DFT results

HgGaSbTe (11-20) (R3m, No. 160), 8.9 Å thick layer | r2SCAN+D3(BJ) | electron affinity 4.04 eV
Sr₃Bi₂ (11-20) (P-3m1, No. 164), 14.1 Å thick layer | DFT-HSE06 | calculated band gap 0.51 eV
beta-MoGe2 (I4/mmm), Zn substituting for Ge, 1 in 18 | OFR2 (remark: doubtful: the average over energy may be far from the value at the Fermi level itself, and can even change the other way) | density of states within about 0.4 eV of the Fermi level 0.316 states/eV per atom
Zr3NO (R-3), (0001) surface, 10.4 Å film | DFT-HSE06 | calculated band gap 0.00 eV
InGa₄Al (C2/m, No. 12) | BEEF-vdW | calculated band gap 0.00 eV
α-PbO (P4/nmm) | DFT-HSE06 | calculated widest gap near the Fermi level 1.905 eV | calculated gap between filled and empty levels 1.905 eV [experiment: band gap = 1.9 eV (tetragonal, indirect)]
Ti4WIn3 (P4/mmm), neutral In vacancy (13-fold site), 32-atom cell, from the pure elements | DFT-r2SCAN | formation energy 1.91 eV
Cs₂MgBr₃Cl (Immm, No. 71) | DFT-r2SCAN | bulk modulus 18 GPa
Pd₂AuAgSn₄ (P-3m1, No. 164), neutral Vac_Au, 32-atom supercell, referenced to the pure elements | BEEF-vdW (remark: doubtful: it includes the strain energy of another functional's geometry) | formation energy 0.59 eV
Mn₅ZnGa₄ (P4/mmm, No. 123) | DFT (LDA) (remark: doubtful) | density of states within about 0.2 eV of the Fermi level 0.632 states/eV per atom
Bi₂Ti₂O₇ (110) (C2/m, No. 12), 5.6 Å thick layer | DFT-HSE06 | calculated band gap 3.48 eV [experiment: bulk Bi2Ti2O7 (Fd-3m): band gap = 3.0 eV]
PtAu₂ (I4/mmm, No. 139), neutral Pt_Au, platinum-rich, 27 atoms/cell | DFT-HSE06 (remark: doubtful: it includes the strain energy of another functional's geometry) | formation energy 0.07 eV
CuInSn₂ (P4/mmm, No. 123) | DFT-PBEsol | calculated band gap 0.00 eV
Pd₈Cu, (110)-oriented slab, t_film ≈ 12 Å, surface ∥ parent {100}_cubic, outermost Pd → Pt | DFT-PBEsol | work function 5.80 eV
PbN3Cl (P21/m), neutral N vacancy (site 1 of 3), 40-atom cell, from the pure elements | DFT-HSE06 | formation energy -0.05 eV
TiO (P-62m), Nb substituting for Ti (3-fold site), 1 in 18 | DFT-PBEsol (remark: doubtful: the average over energy may be far from the value at the Fermi level itself, and can even change the other way) | density of states within about 0.4 eV of the Fermi level 0.412 states/eV per atom